{"formula": "substitutional Mo on the W site in amorphous Ni₅₅W₄₅", "case": "arithmetic mean over sites", "xc": "RPBE on r2SCAN geometries", "remark": "the same calculation in r2SCAN missed its lab check; a learned potential made the glass; only 1 site gave a value; sites were chosen for an easy hop of the host's atom", "activation energy of the vacancy hop relative to W's own (barrier difference less binding) [eV]": -0.04}
{"formula": "Ag on W's site in amorphous WSi2", "case": "mean over sites", "xc": "RPBE on r2SCAN geometries", "remark": "not checked against measurements; a learned potential made the glass; other atoms move most in some hops; some hops end in hardly any well; some hops differ from the host atom's; sites were chosen for an easy hop of the host's atom", "activation energy of the vacancy hop relative to W's own (barrier difference less binding) [eV]": -1.88}
{"formula": "Ir on W's site in amorphous Ni55W45", "case": "mean over sites", "xc": "PBEsol on r2SCAN geometries", "remark": "the same calculation in r2SCAN missed its lab check; a learned potential made the glass; only 1 site gave a value; sites were chosen for an easy hop of the host's atom", "activation energy of the vacancy hop relative to W's own (barrier difference less binding) [eV]": -0.23}
{"formula": "substitutional Rh on the W site in amorphous WN", "case": "arithmetic mean over sites", "xc": "PBEsol on r2SCAN geometries", "remark": "not checked against measurements; a learned potential made the glass; some hops end in hardly any well; some hops differ from the host atom's; sites were chosen for an easy hop of the host's atom", "activation energy of the vacancy hop relative to W's own (barrier difference less binding) [eV]": -0.31}